DFT results

zinc-blende InP (F-43m, No. 216) was studied in LDA, where its heat of formation equals -0.2 eV/atom. In experiments on InP (F-43m), the formation enthalpy is -88.7 kJ/mol (298 K).

Ru2GeSi (P4/mmm, No. 123) was studied in GGA-PBE, where its heat of formation equals -0.4 eV/atom.

Within LDA, RuCuAl2 (P4/mmm) is found to have a heat of formation of -0.5 eV/atom.

Cu2MgSiSe4 (P-3m1, No. 164) was studied in MACE-MPA-0 (machine-learned potential), where its heat of formation equals -0.3 eV/atom.

Within PBE+D3(BJ), InAuP2O6 (C2, No. 5) is found to have a heat of formation of -1.4 eV/atom.

GaBi (R-3m) was studied in r²SCAN, where its heat of formation equals 0.3 eV/atom.

Within r²SCAN, Ag2CuSb (Pmn2_1, No. 31) is found to have a heat of formation of 0.1 eV/atom.

Within PET-OMat-S (machine-learned potential), Zr2Al (I4/mcm) is found to have a heat of formation of -0.3 eV/atom.

Within LDA, YScB2N4 (P4/mmm, No. 123) (remark: doubtful: it includes the strain energy of another functional's geometry) is found to have a heat of formation of -0.2 eV/atom.

Within r²SCAN+rVV10, Ta2CrSi6 (C222, No. 21) (remark: doubtful: it includes the strain energy of another functional's geometry) is found to have a heat of formation of -0.3 eV/atom.

Within GGA-PBEsol, In5Ga3P3Sb5 (Pm) is found to have a heat of formation of -0.1 eV/atom.

Within GGA-PBEsol, Au3La (P4/mmm, No. 123) is found to have a heat of formation of -0.4 eV/atom.

Within PET-OMat-S (machine-learned potential), Ga8As5Sb3 (Cm, No. 8) is found to have a heat of formation of -0.2 eV/atom.

Sr3CuFe2O6 (P4/mmm) was studied in GGA-PBE, where its heat of formation equals -1.9 eV/atom.

NbZrCN (R3m, No. 160) was studied in GGA-PBE, where its heat of formation equals -1.1 eV/atom.

In2CS (R3m, No. 160) was studied in GGA-PBEsol, where its heat of formation equals 0.3 eV/atom.